Simulation summary

| Formula | Space group | Case | Method | Calculated smallest direct gap [eV] |
|---|---|---|---|---|
| K2GeBr6 | I4/m | on the lattice of K2GeCl6 | HSE06 | 1.575 |